{"formula": "Ir(111)/double-layer graphene coincidence interface containing C", "case": "most stable site, one solute atom per 0.83 nm², matched at 13:16 surface cells, rotated by 13.9°, graphene strained by -0.5% and -0.5%", "xc": "r2SCAN+rVV10", "remark": "an idealized interface, with no sites tried inside the graphene", "shortest C-Ir distance from the solute [angstrom]": 1.92, "d_min(C-C) at the solute [angstrom]": 2.62, "net Bader charge of the C solute [e]": -0.50, "magnetic moment of the C solute (Hirshfeld) [Bohr magnetons]": 0.00, "Voronoi atomic volume of segregated C [Å³]": 13.4}
{"formula": "C segregant at the Ti-terminated Ir(111)/TiN(111) coincidence interface", "case": "most favorable segregation site, 1 solute per 1.02 nm², supercell with 16:13 surface cells, rotation angle 13.9°, in-plane strains in TiN of 0.8% and 0.8%", "xc": "r²SCAN", "remark": "an idealized interface, with no sites tried inside the TiN", "shortest C-Ir distance from the solute [angstrom]": 1.98, "shortest C-Ti distance from the solute [angstrom]": 2.19, "net Bader charge of the C solute [e]": -1.05, "Voronoi atomic volume of segregated C [Å³]": 9.6}